First-principles data

rev-vdW-DF2 run on the reaction HCHO* → CH2* + O* on Ir(111) precovered with 2.9 CH2CHCH2 per nm², 1.03 nm² cell (remark: this method missed its lab check on clean surfaces' barriers) finished: activation barrier from the adsorbed reactant = 1.04 eV, reverse activation barrier from the separately adsorbed products = 1.29 eV, energy of the transition state less that on the clean surface, both relative to the gas = 0.09 eV
optB88-vdW//rev-vdW-DF2 run on reaction Rh(hfac)(CO)2* → Rh(CO)2* + hfac* on Rh(111) precovered with 23.5 B per nm², 1.57 nm² cell, hfac: hexafluoroacetylacetonate (remark: the same calculation in rev-vdW-DF2 missed its lab check on clean surfaces' barriers; the surface itself rearranges; the layer has a lower arrangement that the search missed; the saddle has no imaginary mode on a rigid slab; the search may have missed a lower arrangement of the layer; DFT didn't follow the whole path; an earlier saddle may be higher) finished: activation barrier from the adsorbed reactant = 0.44 eV
RPBE//rev-vdW-DF2 run on bond-breaking step that turns adsorbed HfH(NH2)Cl into adsorbed HfH(NH2) plus chlorine adatom on Hf/N-terminated HfN(100) finished: activation barrier from the adsorbed reactant = 0.72 eV
r²SCAN+rVV10//rev-vdW-DF2 run on the reaction Ir(CO)2* → Ir(CO)* + CO* on Si-terminated IrSi(011) (axes b < a < c) precovered with 15.3 Si per nm², 1.57 nm² cell (remark: the same calculation in rev-vdW-DF2 missed its lab check on clean surfaces' barriers; the surface itself rearranges; the layer rearranges into a lower form than its reference; an adsorbed state may be short-lived; the barrier may be too high, as the path starts above the reactants' lowest state; the layer is metastable) finished: activation barrier from the adsorbed reactant = 1.03 eV, reverse activation barrier from the separately adsorbed products = 0.85 eV
RPBE//rev-vdW-DF2 run on dissociation of HCN* into CH* and N* on the Si-terminated TaSi2(10-12) surface precovered with 7.9 Si atoms/nm², 1.53 nm² cell finished: activation barrier from the adsorbed reactant = 1.20 eV, energy of the transition state relative to the gas-phase reactant = 0.43 eV, energy of the transition state less that on the clean surface, both relative to the gas = 0.82 eV
RPBE//rev-vdW-DF2 run on the reaction Al(N(CH3)2)2Cl* → Al(N(CH3)2)2* + Cl* on Al-terminated NiAl(100) finished: activation barrier from the adsorbed reactant = 0.44 eV, energy of the transition state relative to the gas-phase reactant = -1.54 eV
RPBE//rev-vdW-DF2 run on elementary step H2O* → OH* + H* on Br-covered Mo(321) with 7.2 preadsorbed Br atoms per nm², 1.11 nm² cell finished: activation barrier from the adsorbed reactant = 0.65 eV, reverse activation barrier from the separately adsorbed products = 1.66 eV, energy of the transition state less that on the clean surface, both relative to the gas = 0.46 eV
optB88-vdW//rev-vdW-DF2 run on reaction Zn(C2H5)2* → Zn(C2H5)* + C2H5* on Ru(0001) precovered with 3.1 Me-amd per nm², 1.59 nm² cell, Me-amd: N,N'-dimethylacetamidinate (remark: the same calculation in rev-vdW-DF2 missed its lab check on clean surfaces' barriers) finished: activation barrier from the adsorbed reactant = 0.11 eV
optB88-vdW//rev-vdW-DF2 run on reaction CoCp(CO)2* → Co(cyclo[CCHCHCHCH])(CO)2* + H* on Si-terminated CoSi2(111) precovered with 6.1 I per nm², 1.49 nm² cell (remark: the same calculation in rev-vdW-DF2 missed its lab check on clean surfaces' barriers; the layer rearranges into a higher form than its reference, and a lower one may exist; the search may have missed a lower arrangement of the layer) finished: activation barrier from the adsorbed reactant = 2.22 eV, energy of the transition state relative to the gas-phase reactant = 1.54 eV
rev-vdW-DF2 run on AlH(CH3)Cl* → AlH(CH3)* + Cl* on Al/Cu-terminated η2-CuAl(001) (axes b < c < a) (remark: this method missed its lab check) finished: activation barrier from the adsorbed reactant = 0.43 eV, energy of the transition state relative to the gas-phase reactant = -1.63 eV
r²SCAN+rVV10//rev-vdW-DF2 run on SiH3SiH2SiH2–H bond-breaking step Si3H8* → SiH3SiH2SiH2* + H* on Si-terminated t-MoSi2(112) with 2.4 (CH3)3CN nm⁻² preadsorbed, 1.65 nm² cell (remark: the same calculation in rev-vdW-DF2 missed its lab check on clean surfaces' barriers) finished: activation barrier from the adsorbed reactant = 0.90 eV, reverse activation barrier from the separately adsorbed products = 1.88 eV, energy of the transition state relative to the gas-phase reactant = 0.51 eV
optB88-vdW//rev-vdW-DF2 run on the reaction SiH3F* → SiH3* + F* on Ni/Si-terminated NiSi(010) (axes b < a < c) (remark: the same calculation in rev-vdW-DF2 missed its lab check) finished: activation barrier from the adsorbed reactant = 0.64 eV, energy of the transition state relative to the gas-phase reactant = -0.14 eV
rev-vdW-DF2 run on the reaction WO2Cl2* → WO2Cl* + Cl* on Si-terminated tetragonal WSi2(112) precovered with 18.5 W per nm², 1.24 nm² cell (remark: this method missed its lab check on clean surfaces' barriers; the surface itself rearranges; an adsorbed state may be short-lived; it may split as it lands; the layer is metastable) finished: activation barrier from the adsorbed reactant = 0.34 eV
RPBE//rev-vdW-DF2 run on bond-breaking step that turns adsorbed CH2OH into adsorbed HCHO plus hydrogen adatom on Al/Ru-terminated RuAl(110) finished: activation barrier from the adsorbed reactant = 0.58 eV
rev-vdW-DF2 run on breakup of surface-bound SiBr3 into an adsorbed SiBr2 fragment and one bromine adatom on the scandium/silicon-terminated (010) face of ScSi (c the shortest axis, b the longest) (remark: this method missed its lab check; further bonds break past the saddle) finished: activation barrier from the adsorbed reactant = 0.04 eV
optB88-vdW//rev-vdW-DF2 run on SiH2I2* → SiHI2* + H* on the Ni-terminated δ-Ni2Si(100) surface (b < a < c setting) with 5.7 Cl/nm² preadsorbed, 1.05 nm² cell (remark: the same calculation in rev-vdW-DF2 missed its lab check on clean surfaces' barriers; an adsorbed state may be short-lived; it may split as it lands) finished: activation barrier from the adsorbed reactant = 0.31 eV